DFT results

HSE predicts that TiSi₅C₆ (space group P3m1, no. 156) has a calculated bandgap energy of 1.72 eV.
HSE predicts that Mg₇S₂Se₃Te₂ (space group R3m, no. 160) has an electron band mass of 0.23 m0.